Q: What does AM05 give for TlMnF6 (R-3)?
A: The density of states within about 0.2 eV of the Fermi energy is 0.315 states/eV per atom, the spin polarization around the Fermi energy is 81.37 % and the largest single-site spin moment (m_max) is 3.434 μ_B.